DFT results

| Formula | Case | Theory | Remark | Magnetic moment within the Zn's atomic spheres (at 83.82 fs) [μB] | Magnetic moment within the Zn's atomic spheres (at 104.82 fs) [μB] | Magnetic moment within the Zn's atomic spheres (at 128.82 fs) [μB] |
|---|---|---|---|---|---|---|
| uncovered amorphous InGaZnO₄ surface | recoil ejection of Zn from the surface, Zn atom 1.55 Å below the topmost atom, with 3 Zn-O bonds to the surface, 11.84 eV recoil along the outward surface normal, 1.16 nm² cell, 0 K, single trajectory | r²SCAN molecular dynamics | a learned potential made the glass | 0.28 | 0.22 | 0.15 |